Simulation summary

According to r2SCAN+U, 4H-BaCrO₃ (space group P6₃/mmc) has a density of 6.14 g/cm3 and a total DOS at the Fermi energy of 0.60 per eV per atom.
According to DFT (r2SCAN), rammelsbergite (nickel diarsenide) has a density of 7.10 g/cm3, an E_compound − E_competing phases of -55 meV atom⁻¹, a crystal binding energy relative to isolated atoms of 3.74 eV/atom and a total DOS at the Fermi energy of 0.39 per eV per atom. Experimentally, it has a density of 7.1 g/cm³ (rammelsbergite).
At the DFT (PBE) level, CrNb₃N₃ (space group Pm-3m) shows a density of 7.65 g/cm3, an E_compound − E_competing phases of 196 meV atom⁻¹, a crystal binding energy relative to isolated atoms of 6.62 eV/atom and a total DOS at the Fermi energy of 0.42 per eV per atom.
At the DFT (r2SCAN) level, ScCrO₄ (space group I4₁/a) shows a density of 4.30 g/cm3, a crystal binding energy relative to isolated atoms of 5.83 eV/atom and a total DOS at the Fermi energy of 0.09 per eV per atom.